Compound; Space group; System; Theory; Remark; Bulk modulus B [GPa]; experiment
Ca4PS2Cl; I4/mmm; -; hybrid DFT (HSE06); -; 51; -
trigonal PtSn4; P3_121; -; DFT-PBEsol; -; 76; -
tetragonal AgAlZrSe4; I-4; -; PET-OMAD-S (machine-learned potential); -; 24; -
rhombohedral Cd2Zn2STe3; R3m; -; DFT (r2SCAN); -; 47; -
Ta3Rh; Cmcm; -; PET-OMat-S (machine-learned potential); -; 201; -
Ag2Co5Cu; Cmmm; -; DFT-PBEsol; -; 185; -
monoclinic Cd2SO4; P2/c; -; MACE-MPA-0+D3(BJ) (machine-learned potential); doubtful; 42; -
Ti3MoRh2; P-3m1; -; MACE-MPA-0 (machine-learned potential); -; 211; -
monoclinic SrCaTeO5; Cm; -; DFT (r2SCAN); -; 96; -
LiNbPtZn; F-43m; -; hybrid DFT (HSE06); -; 163; -
tetragonal Ta5MoSi4; P4/m; -; PET-OMat-S (machine-learned potential); -; 208; -
rhombohedral CsRb2Ag3BiSb; R3m; -; DFT-PBEsol; -; 19; -
tetragonal In4PSb3; I-42m; on the lattice of In4AsSb3; DFT (r2SCAN); -; 43; -
Cu3InSnBi; R3; -; PET-OMAD-S (machine-learned potential); -; 76; -
NbGe2; Pnma; -; DFT-PBEsol; -; 148; -
alpha-cristobalite GeO2; -; -; BEEF-vdW; -; 26; GeO2 (rutile, P42/mnm): bulk modulus 265 GPa